{"compound": "Si-terminated NbSi₂(101̄2) surface with one Si atom at 4.1 Å depth replaced by Ta", "method": "rev-vdW-DF2", "remark": "this method missed its lab check on pure metals", "energy to replace one silicon atom with tantalum using the elemental solids as reservoirs [eV]": 1.81}
{"compound": "InGaZnO4", "space_group": "P2/m", "system": "Se on O's site, Ga and Zn ordered in rows, charge +1, spin 1/2, on the O site with 2 Ga and 2 Zn at a mean 2.03 Å, about Cs symmetry, nucleus: O with 1 Ga at 1.86 Å and 2 Zn at 1.97 to 1.99 Å, 2.83 Å from the atom with the most spin, mean of 2 alike", "method": "HSE06", "remark": "this charge is never the stable one", "¹⁷O isotropic hyperfine coupling constant [MHz]": -37.3, "anisotropic part b of the ¹⁷O hyperfine interaction (A∥ = a_iso + 2b) [MHz]": -15.4, "e²qQ/h for ¹⁷O [MHz]": 4.07, "asymmetry parameter η": 0.57, "atomic spin population (Voronoi partitioning) [electrons]": 0.092, "spin-up minus spin-down s occupation in the atom's PAW sphere [electrons]": 0.005}
{"compound": "zinc blende AlN with Ca on 16.7% of the cation sites and Ta on 8.33% of the cation sites", "system": "stress-free, one quasi-random Al36Ca8Ta4N48 cell", "method": "r2SCAN+rVV10", "effective coordination number (ECN) of Al": 3.9, "average bond length lav of Al [Å]": 1.903, "effective coordination number (ECN) of Ta": 4.1, "average bond length lav of Ta [Å]": 1.962, "effective coordination number (ECN) of Ca": 3.8, "average bond length lav of Ca [Å]": 2.278}
{"compound": "SiClF2 adsorbed on Ni/Si-terminated NiSi(111)", "method": "rev-vdW-DF2", "shortest bond from adsorbate Si to surface Si [Å]": 2.34, "d_F–Si of the adsorbed species [Å]": 1.60, "d_Si–Cl of the adsorbed species [Å]": 2.06}
{"compound": "a-Si₃N₄ with 4.3 NH₂/nm² and 4.3 NH/nm²", "system": "reaction NH2* + nPrCOOH → C4H7O2* + NH3 (nPrCOOH = butanoic acid), in-plane cell area 1.16 nm², pressure of the gas 10 Pa", "method": "transition-state theory on r2SCAN+rVV10", "remark": "this method missed its lab check on sticking probabilities; its edge-sharing tetrahedra may be unusually reactive; one patch of a glass that a learned potential made; the slab has a lower form", "base-10 logarithm of the per-site net rate in s⁻¹ at 150 °C, assuming no competing reactions": 0.7, "base-10 logarithm of the per-site net rate in s⁻¹ at 250 °C, assuming no competing reactions": 0.4, "base-10 logarithm of the per-site net rate in s⁻¹ at 350 °C, assuming no competing reactions": 0.2, "base-10 logarithm of the per-site net rate in s⁻¹ at 450 °C, assuming no competing reactions": 0.1}
{"compound": "surface reaction CH₃OH* + Cl* ⟶ CH₃O* + HCl* on the Rh(111) slab", "method": "r2SCAN+rVV10//rev-vdW-DF2", "remark": "the same calculation in rev-vdW-DF2 missed its lab check; only an estimate, as no saddle converged; the slab's lower magnetic state isn't used", "transition-state energy relative to the separately adsorbed reactants [eV]": 1.64}
{"compound": "hydroxylated monoclinic ZrO2(-111), with 4.5 bridging OH per nm², carrying the product of O-H* + Ru(EtCp)2 → O-Ru(EtCp)* + EtCpH", "system": "reaction Ru(EtCp)* + H2 → RuH* + EtCpH, 1.33 nm² cell, gas at 10 Pa", "method": "transition-state theory on ωB97M-V//r2SCAN+rVV10", "remark": "not checked against measurements; a lower path may exist; the precursor's own reaction is doubtful; the product can fall back, so it assumes a further step that takes 1 s", "base-10 logarithm of the per-site net rate in s⁻¹ at 150 °C, assuming no competing reactions": -14.1, "base-10 logarithm of the per-site net rate in s⁻¹ at 250 °C, assuming no competing reactions": -12.9, "base-10 logarithm of the per-site net rate in s⁻¹ at 350 °C, assuming no competing reactions": -12.6, "base-10 logarithm of the per-site net rate in s⁻¹ at 450 °C, assuming no competing reactions": -11.4}
{"compound": "second transition state for Ta–O bond cleavage in the Ta₂O₅ cluster model TaO(OH)₂-OTaO(OH)₂ by HF and H₃O⁺ in aqueous solution", "system": "3 further explicit waters, etchant at 1 mol/L, its parts already together, a path on which the metal first binds the new group; at this point: 2 H transfers", "method": "ωB97M-V/SMD//B3LYP-D4", "Ta-O Wiberg bond order (bond to the leaving group)": 0.65, "central Ta atomic charge (IAO) [e]": 2.06, "leaving O atom charge (IAO) [e]": -0.84}
{"compound": "Si-precovered Mo(110) (10.7 Si per nm²) with adsorbed SiH₄", "system": "supercell area of 1.12 nm²", "method": "r2SCAN+rVV10//rev-vdW-DF2", "remark": "the same calculation in rev-vdW-DF2 missed its lab check on clean surfaces; an adsorbed state may be short-lived; it may split as it lands; it binds differently on the clean surface", "E_ads − E_ads(clean surface), positive if weaker [eV]": 2.53}
{"compound": "solid Zr(C15H27NSi)(C5H5)(Me) (C15H27NSi has SMILES Cc1c(C)c(C)[c-]([Si](C)(C)[N-]C(C)(C)C)c1C)", "system": "molecular crystal, space group Pna21, 4 formula units per primitive cell, an ordered model of a disordered crystal", "method": "rev-vdW-DF2", "mean Zr-N bond length [Å]": 2.160, "mean Zr-C bond length [Å]": 2.527, "shortest intermolecular C···H distance [Å]": 2.60, "closest intermolecular H···H contact [Å]": 2.03, "closest intermolecular C···C contact [Å]": 3.27}
{"compound": "the reactant complex of the gas-phase ligand exchange MoOCl3 + SiH(CH3)3 → MoH(O)Cl2 + SiCl(CH3)3", "system": "doublet", "method": "ωB97X-D3(BJ)", "ΔS(298 K, 1 bar) relative to separated reactants [J/(mol K)]": -172.7, "r(Mo–Si) for the extra bond linking the two reactants [Å]": 3.25, "MBO of the extra Mo–Si bond between the two reactants": 0.16, "Hirshfeld group charge Q of the atoms originating from the first reactant [e]": -0.17, "summed atomic spin populations Σρ_spin of the reactant 1 fragment": 0.99}
{"compound": "amorphous In-Ga-Zn oxide (In:Ga:Zn = 2:1:1)", "system": "O atom (bonded to 2 In, 1 Ga and 1 Zn; 2.52 Å from the defect) at an O vacancy holding one H (charge -1; as H on metal; the missing O was bonded to 2 In and 2 Zn; nearest metals Zn at 1.5 Å, Zn at 2.1 Å, In at 2.5 Å, In at 2.5 Å and In at 2.9 Å)", "method": "HSE06 on r2SCAN geometries", "remark": "such values missed their lab check; a learned potential made the glass; it may ionize in a larger cell; metals trap two of the electrons, and in HSE06 such forms are almost never as stable as charge +1; includes a lasting rearrangement of the glass", "C_Q(¹⁷O) [MHz]": -3.08}
{"compound": "reaction Ru(cymene)(tmm)* → Ru(cyclo[C(CH(CH3)2)CHCHC(CH2)CHCH])(tmm)* + H* on Ru(0001) precovered with 5.0 H per nm²", "system": "1.59 nm² cell, cymene: p-cymene, tmm: trimethylenemethane", "method": "harmonic transition-state theory on RPBE//rev-vdW-DF2", "remark": "the search may have missed a lower arrangement of the layer; may be too fast, as any rise to the separated fragments isn't counted; the reactant is unbound in this method, so this means little", "log10(kf/s⁻¹) at 200 °C": 10.9, "log10(kf/s⁻¹) at 300 °C": 11.2, "log10(kf/s⁻¹) at 400 °C": 11.5}
{"compound": "magnesium oxide", "system": "Ni-on-Mg substitution, neutral defect with 2 unpaired electrons", "method": "HSE06 (partly with r2SCAN force constants) + T-matrix and Boltzmann transport", "remark": "the same calculation in r2SCAN missed its lab check; leaves out scattering by the defect's spin or reorientation", "κL at 300 K with 1 × 10¹⁷ defects/cm³ [W m⁻¹ K⁻¹]": 54.8, "κL at 300 K with 1 × 10¹⁸ defects/cm³ [W m⁻¹ K⁻¹]": 54.7, "lattice heat conductivity for 1 × 10¹⁹ defects per cubic centimeter at 300 K [W m⁻¹ K⁻¹]": 53.7, "lattice thermal conductivity at 300 K for a defect concentration of 1 × 10²⁰ cm⁻³ [W m⁻¹ K⁻¹]": 47.2, "phonon thermal conductivity at 300 K and a defect density of 1 × 10²¹ cm⁻³ [W m⁻¹ K⁻¹]": 30.3}
{"compound": "the reaction Ir(EtCp)(chd)* → Ir(cyclo[C(CHCH3)CHCHCHCH])(chd)* + H* on Ir(211) precovered with 7.7 O per nm²", "system": "1.82 nm² cell, chd: 1,3-cyclohexadiene", "method": "harmonic transition-state theory on r2SCAN+rVV10//rev-vdW-DF2", "remark": "the same calculation in rev-vdW-DF2 missed its lab check on clean surfaces' barriers; DFT didn't follow the whole path; may be too fast, as any rise to the separated fragments isn't counted", "log10(kf/s⁻¹) at 200 °C": 11.2, "log10(kf/s⁻¹) at 300 °C": 11.1, "log10(kf/s⁻¹) at 400 °C": 11.0, "log10 of the reactive sticking probability at 300 °C, assuming no blocking by the layer": 0.0}
{"compound": "amorphous Ta₂O₅ layer between TiN(001) electrodes", "system": "heterointerface 1", "method": "r2SCAN", "remark": "one small model of the interface; the same calculation in HSE06 failed its lab check on electron barriers", "hole Schottky barrier height at the metal/oxide interface [eV]": 3.34}